{"compound": "Hf2ZrSnS8", "space_group": "#1", "system": "at a pressure of 0.5 GPa", "method": "evGW@r2SCAN", "calculated bandgap energy [eV]": 1.72}
{"compound": "C3H9ClSi", "space_group": "P21/m", "system": "+3% biaxial strain in the (100) plane, other dimensions held", "method": "HSE12s", "calculated bandgap energy [eV]": 7.21}
{"compound": "C12H24N2S2", "space_group": "#2", "system": "at a pressure of 1.5 GPa", "method": "HISS", "calculated bandgap energy [eV]": 3.29}
{"compound": "DyPdAl2", "space_group": "#63", "method": "GGA-PBEsol", "calculated bandgap energy [eV]": 0.00}